compound & case & functional & remark & radius of the largest void, to the nearest nucleus (at 24% strain) [Å] & largest lateral slip between neighbouring atoms (at 24% strain) [Å] \\
\hline
Pb solute occupying a host-atom site in the Σ5 (310)/[001] symmetric tilt GB of fcc Cu & one Pb atom per 0.20 nm² of boundary, pulled along its normal at 0 K with the lateral lattice held, 40-site bicrystal 3.6 Å across at its narrowest with boundaries 12 Å apart, strain counted from the clean bicrystal's length & DFT-r2SCAN & not fully relaxed & 2.9 & 2.9 \\